Calculated properties

We ran HSE06+D3(BJ) on an O vacancy near the interface of amorphous Al2O3 on monolayer MoS2 (3.8 Å into the amorphous Al2O3 from interface 2, at a site bonded to 3 Al) (remark: one site in one model) and found that its net spin magnetic moment in charge state +1 is 1 μB, its shortest Al–Al internuclear distance across the vacancy with defect charge q = +1 is 3.23 angstrom and its Hirshfeld spin on the main spin-bearing atom, Al, q = +1 is 0.44 μB.
We ran PBEsol on r2SCAN+rVV10 geometries on a free-standing (001) slab of monoclinic (P21/c) ZrO2 with 6 cation layers (2×1 cell, bare, doped with 1 Be for Zr and 1 O vacancy per 54 Å² cell, dopants in the second cation layer) (remark: not checked against measurements) and found that its Be solution energy with wurtzite BeO as the Be source and monoclinic ZrO2 as the sink is 1.685 eV per Be and its ΔE_vac(doped) − ΔE_vac(undoped) with ΔE_vac taken as dopant-side face minus far face is -0.05 eV.
We ran PBEsol ΔSCF on r2SCAN+rVV10 geometries on a C atom (bonded to 3 H and Si; one of 3 alike) of intact adsorbed SiMe3Cl on clean Pt(111) surface (coverage 0.94 per nm²) (remark: not checked against measurements; at best metastable, as a reacted form is lower) and found that its C 1s core-level shift relative to C bonded to 3 H and Si in gas-phase SiMe3Cl (adsorbate-free surface's work function added) is -0.86 eV.
We ran r2SCAN+rVV10 on the band of the Si-H stretch of SiH3 bonded to Si (2 modes per cell) at the reacting site after the step Si2H6(g) → Si2H5* + H* (at two bonded surface atoms (bare Ge and bare Ge)) on (110)-oriented germanium with hydrogen surface termination outside the reaction site (1.4 nm² cell) (remark: not checked against measurements; the product may have lower forms) and found that its infrared band strength per cell for out-of-plane polarisation is 65 km/mol.
We ran r2SCAN+rVV10 on a surface O atom (bonded to 4 La; 0.9 Å below the adsorbate-free surface's top heavy atom) beside reacted SiMe3Cl (split into C3H9Si (on O) and Cl (on La)) on clean hexagonal La2O3(0001) (coverage 0.83 per nm²) (remark: other products may be lower) and found that its shortest O–La bond length is 2.27 angstrom and its maximum O–La bond length is 2.64 angstrom.
When one impact of a neutral 35 eV Ar atom on pristine (100) facet of MgO (incident along the normal, aimed at a point 0.1 Å from the highest Mg atom, on a line that passes 0.10 Å from Mg at the top and 0.09 Å from O 2.1 Å below the top, slab at 0 K, depths below the host's highest atom, negative above it) is calculated with r2SCAN molecular dynamics (remark: the total energy wasn't well conserved; one trajectory, not a mean), the projectile kinetic energy at 1 fs is 35.03 eV, the projectile kinetic energy at 6 fs is 35.07 eV, the projectile kinetic energy at 11 fs is 35.03 eV, the projectile kinetic energy at 16 fs is 34.13 eV, the projectile kinetic energy at 21.3 fs is 23.69 eV and the projectile kinetic energy at 23.7 fs is 12.09 eV.
We ran transition-state theory on PBEsol on a single Co adatom at a close-packed step on the Pd(100) surface (remark: the same calculation in r2SCAN+rVV10 missed its lab check on barriers; the prefactor is assumed, and may be tenfold off) and found that its step-down rate per path via exchange with a step-edge atom at 25 °C is 960000 s⁻¹, its step-down rate per path via exchange with a step-edge atom at 100 °C is 2.1e+07 s⁻¹, its step-down rate per path via exchange with a step-edge atom at 250 °C is 6.8e+08 s⁻¹ and its step-down rate per path via exchange with a step-edge atom at 400 °C is 4.8e+09 s⁻¹.
We ran optB88-vdW on rev-vdW-DF2 geometries on an ordered monolayer of the phosphonic acid C6H2F5O3P (R-PO(OH)2 → RPO3H* + H*, R = pentafluorophenyl, H* on a surface anion) on bare (0001) surface of α-Al2O3 (3.41 molecules per nm², 2 per cell) (remark: this kind of calculation missed its lab check; such changes were mostly too negative; protons moved, so the layer isn't quite the equation's product; includes a rearrangement of the surface) and found that its work function shift relative to the uncoated surface, from the vacuum potential step in the absence of band bending is 1.32 eV.